ZnGeAs2 in F-43m, cubic by r2SCAN+rVV10 => magnetization M 0.00 μB per atom
Cu2NbO4F in Pma2 by DFT-r2SCAN => magnetization M 0.00 μB per atom
GeSb2Se6 in P1, triclinic by r2SCAN+rVV10 => magnetization M 0.00 μB per atom
Ga2RuO7 in P-1, triclinic by r2SCAN+rVV10 => magnetization M 0.00 μB per atom
MnGeBO5 in P2_1/m, monoclinic by r2SCAN+U => magnetization M 0.00 μB per atom
YMgFeCo3 in R3m, rhombohedral by DFT-r2SCAN => magnetization M 1.08 μB per atom
Sc4BN5 in Cmc2_1, orthorhombic by DFT-r2SCAN => magnetization M 0.00 μB per atom
Ti2Pt3Ag in Pma2, orthorhombic by DFT-r2SCAN => magnetization M 0.00 μB per atom
InGa3N4 in Pmc2_1, orthorhombic by DFT-r2SCAN => magnetization M 0.00 μB per atom
Bi2Cu2Se5 in R-3m, rhombohedral by r2SCAN+rVV10 => magnetization M 0.00 μB per atom
PdB in P1, triclinic by DFT-r2SCAN => magnetization M 0.00 μB per atom
InAl2TiO6 in P-1, triclinic by r2SCAN+U => magnetization M 0.00 μB per atom
LuScVFe3 in P63mc by DFT-r2SCAN => magnetization M 0.45 μB per atom
MnCoRu6 in Pmm2, orthorhombic by DFT-r2SCAN => magnetization M 0.00 μB per atom
BaMn2P2 in I4/mmm, tetragonal by DFT-r2SCAN => magnetization M 0.00 μB per atom
HfTiMoAu in P4/nmm, tetragonal by DFT-r2SCAN => magnetization M 0.00 μB per atom
Zn3InGaN4 in Cmc2_1, orthorhombic by DFT-r2SCAN => magnetization M 0.00 μB per atom
Sc2HfSi in I-4 by DFT-r2SCAN (remark: the magnetic order is undecided) => magnetization M 0.26 μB per atom
Mg3BiAs2P in P6_3mc, hexagonal by r2SCAN+rVV10 => magnetization M 0.00 μB per atom
ZnSb2O6 in P4_2/mnm, tetragonal by DFT-r2SCAN => magnetization M 0.00 μB per atom
InGaSe2 in R3m, rhombohedral by r2SCAN+rVV10 => magnetization M 0.00 μB per atom
Ni4Si7C in P-43m, cubic by DFT-r2SCAN => magnetization M 0.00 μB per atom
Ca12La3SmO14 in P4mm, tetragonal by DFT-r2SCAN (remark: 4f moments left out) => magnetization M 0.04 μB per atom
Fr3KPt2BiSb3 in Pmn2_1, orthorhombic by r2SCAN+rVV10 => magnetization M 0.00 μB per atom
LiCo2Ge in Fm-3m, cubic by DFT-r2SCAN => magnetization M 0.00 μB per atom
CrFeAl2 in Fm-3m, cubic by DFT-r2SCAN => magnetization M 0.82 μB per atom
HfMoO5 in P-1 by r2SCAN+rVV10 => magnetization M 0.00 μB per atom
Mg2ZrV2O6 in Pnma, orthorhombic by r2SCAN+U => magnetization M 0.00 μB per atom
LiMnO2 in I4_1/a, tetragonal by r2SCANh => magnetization M 0.00 μB per atom
Fe5ZnN2 in Cmmm by DFT-r2SCAN (remark: the magnetic order is undecided) => magnetization M 1.44 μB per atom
FeAg in P4/mmm, tetragonal by DFT-r2SCAN => magnetization M 1.52 μB per atom
Sr2WO4S in Pbcm, orthorhombic by DFT-r2SCAN => magnetization M 0.00 μB per atom